DFT results

When a Co dopant on a Sn site in inverse spinel Zn2SnO4 in P4_122 is calculated with r2SCAN meta-GGA (remark: this charge state isn't settled), the Bader charge of the Co atom (defect charge +3) is 1.55 e.
When Co on La's site in hexagonal La2O3 in P-3m1 is calculated with r2SCAN meta-GGA, the Bader charge of the Co atom (defect charge +4) is 1.73 e, the Bader charge of the Co atom (defect charge +3) is 1.66 e, the Bader charge of the Co atom (defect charge +1) is 1.71 e, the Bader charge of the Co atom (defect charge 0) is 1.56 e, the Bader charge of the Co atom (defect charge -1) is 1.25 e and the Bader charge of the Co atom (defect charge -2) is 0.71 e.